Simulation summary

[RPBE] Ti substitution for Mo at the (112)[1-10] symmetric tilt GB in C11b-type MoSi2, 1 solute atom per 0.82 nm² (remark: not checked against measurements): segregation energy from a substitutional site in bulk MoSi2 (negative if bound) (most stable site) = -0.85 eV